Simulation summary

GGA-PBEsol gives the WP₂(010) surface (space group Cmc2₁) (slab thickness = 5.6 Å) a WF of 5.06 eV.
LDA gives LiPt (space group P-6m2) a ΔHf of -0.61 eV atom⁻¹.
LDA gives PbTi₃ (space group P6₃/mmc) a lattice constant a of 5.843 Å, a lattice parameter c of 4.698 Å, a density of 8.389 g/cm3, an average distance from each atom to its closest neighbor of 2.843 Å and a minimum interatomic distance of 2.817 Å.
r²SCAN predicts that substitutional P on the S site (site 2 of 2) in Li₂In₂SeS₃ (space group C2) (8.33% P doping) has a lattice constant a of 12.81 Å, a unit-cell edge length b of 5.781 Å, a lattice parameter c of 5.788 Å, an average nearest-neighbor distance at the 4-coordinate dopant site of 2.570 Å and a change in average atomic volume of 0.667 %.